Compound; Symmetry; System; experiment; Theory; Remark; Result
WTe2; P-6m2; sheet, 2 layers; WTe2 (1T', 6-layer polytype): band gap = 0.06 eV (quantum spin Hall monolayer on bilayer graphene/6H-SiC, scanning tunneling spectroscopy); HISS; -; theoretical bandgap energy 1.49 eV
Sc6Au5Ag; Cmmm; (010) surface, 7.2 Å film; -; r²SCAN; -; "mean nearest-neighbour distance 2.846 Å; distance between the top and bottom atomic planes of the slab 4.841 Å; closest atom–atom distance 2.751 Å"
Zr2FeIn; P4/mmm; -; -; PBEsol; -; lowest zone-center optical phonon frequency (negative if imaginary) 80.62 1/cm
CdHgZn2S4; Pm; Ga_Cd, substitution level 1/4; -; PET-OMat-S (machine-learned potential); -; substitutional energy 0.03 eV
W3RuIr2; P4/mmm; -; -; HISS; -; D(E) averaged from about 0.2 eV below to about 0.2 eV above E_F 0.451 states/eV per atom
rocksalt CdSe; -; Sn_Se, substitution level 1/16; -; PBEsol; doubtful; substitutional energy 2.16 eV
TiMo3Te8; Pmm2; -; -; r2SCAN+rVV10; -; "a 3.576 Å; b-axis lattice constant 13.99 Å; cell length c 6.238 Å"
Mg2PdSn2; I41/amd; -; -; PET-OMAD-S (machine-learned potential); -; ΔE_f -0.43 eV/atom
L12 MnPt3; -; Ir_Pt, 8.33% Ir doping; -; PBEsol; -; "D(E) averaged from about 0.4 eV below to about 0.4 eV above E_F 0.862 states/eV per atom; near-E_F spin polarization 41.02 %; M_tot per cell 16.03 Bohr magnetons; largest on-site spin moment 3.702 Bohr magnetons"
ordered Sn0.875Ge0.125O; P4mm; Al_Sn (site 3 of 5), substitution level 1/14; -; SOGGA; doubtful: it includes the strain energy of another functional's geometry; substitutional energy -1.30 eV
CdZn2STe2; C222; neutral Zn vacancy, 24-atom cell; -; HSE06; doubtful: the run may have ended in a false, metastable or unconverged electronic or spin state; "theoretical largest spacing between adjacent energy levels near the Fermi level 0.866 eV; theoretical electronic gap between occupied and empty levels 0.000 eV"
In3B2PAs4; Imm2; -; -; PBEsol; -; B_0 78 GPa